Simulation summary

LDA gives Cs substituting for K in KBS2 (R-3c) (1 in 6) (remark: doubtful: it includes the strain energy of another functional's geometry) a ΔE_sub of 0.01 eV.

AM05 gives zirconium-site silver in Co7 Ge6 Zr4 (#229) (1 of 8 replaced) (remark: doubtful: it includes the strain energy of another functional's geometry) a ΔE_sub of 2.95 eV.